Calculated properties

r²SCAN run on amorphous indium gallium zinc oxide with an atomic ratio of In:Ga:Zn = 2:1:1, In atom (neighbours O at 2.08, 2.13, 2.32, 2.37 and 2.49 Å; H at 1.77 Å; nearest metal In at 3.27 Å; 1.77 Å from the defect) at an O vacancy with one H 2.6 Å away (charge -1; as H on metal; the missing O was bonded to 3 In; the metals nearest to the vacant site are In at 1.7 Å, In at 1.8 Å, In at 2.3 Å, In at 3.1 Å and Ga at 3.4 Å) (remark: such values missed their lab check, which had only other elements; a learned potential made the glass; it may ionize in a larger cell; metals trap two of the electrons, and in HSE06 such forms are almost never as stable as charge +1) finished: nuclear quadrupole interaction constant C_Q(¹¹⁵In) = -361 MHz, electric field gradient asymmetry parameter = 0.59
RPBE//r2SCAN+rVV10 run on bare rutile GeO2(110), etch step *GeCl + HCl(g) → *GeCl-Cl + H (on 1 O) (HCl splitting its H-Cl bond; once the site has reacted with 1 HCl), 1.07 nm² cell (remark: not checked against measurements; other bonds change too; sensitive to the slab's thickness) finished: ΔE (separated reactants → product) = -0.51 eV
ωB97M-V//r2SCAN+rVV10 run on AlN(10-10) passivated with OH on Al and H on N, one on each top-layer atom, reaction O-H* + InMe3 → O-InMe2* + CH4 (first ligand exchange), in-plane supercell area 0.93 nm² (remark: r2SCAN+rVV10 missed its lab check on barriers) finished: activation barrier from the adsorbed state = 0.74 eV, transition-state energy relative to the separated reactants = -0.24 eV, reverse barrier from the adsorbed products = 1.70 eV, overall barrier height, largest energy difference between any state and a later, higher one, counting desorption = 0.74 eV
HSE06 run on an O vacancy near the interface of orthorhombic HfO2(100) on amorphous SiO2, 4.5 Å into the orthorhombic HfO2 from interface 1, at a site bonded to 3 Hf (remark: one site in one model; this method missed its lab check; includes rebonding) finished: configuration coordinate displacement ΔQ for the 0/-2 transition = 10.3 amu^½ Å
DD-r2SCAN run on monoclinic hafnium(IV) oxide, pair made of tin incorporated on the hafnium sublattice and carbon incorporated on the oxygen sublattice, lowest-energy configuration for each charge state (remark: not checked against measurements) finished: P_min (q = -2, EF at VBM), lowest principal value of the elastic dipole tensor Pij (P > 0 for expansion) = 5.1 eV, second-largest principal value of the elastic dipole tensor Pij at q = -2 with the Fermi level at the valence band edge (positive sign for expansion) = 13.6 eV, maximum eigenvalue of the elastic dipole tensor Pij for q = -2 and EF = E_VBM (positive = expansive) = 21.6 eV
optB88-vdW on rev-vdW-DF2 geometries run on bare Ir(111), ordered monolayer of the thiol C12H23F3S (R-SH → RS* + ½ H2, R = 12,12,12-trifluorododecyl), 3.93 molecules per nm², 1 per cell (remark: not checked against measurements; noisy by about 0.05 eV) finished: work function of the unfunctionalized surface = 5.76 eV
HSE06//r2SCAN+rVV10 run on individual antimony atom on otherwise adsorbate-free silicon (100) with rows of buckled dimers forming a p(2×2) structure (remark: the same calculation in r2SCAN+rVV10 missed its lab check on barriers; the adatom is metastable, as it's lower once it enters or rearranges the surface) finished: minimum activation energy for surface diffusion by hopping = 0.600 eV
DD-PBE0 on HSE06 geometries run on cubic Y2O3 (space group Ia-3), N on O's site next to N on O's site, charge +2, spin 1, about C2 symmetry, nucleus: O with 4 Y at 2.20 to 2.35 Å, 4.61 Å from the atom with the most spin, mean of 2 alike finished: Fermi contact hyperfine coupling a_iso of ¹⁷O = -1.01 MHz, anisotropic part b of the ¹⁷O hyperfine interaction (A∥ = a_iso + 2b) = -0.34 MHz, e²qQ/h for ¹⁷O = -0.80 MHz, N↑ − N↓ in the atom's Voronoi cell = 0.004 electrons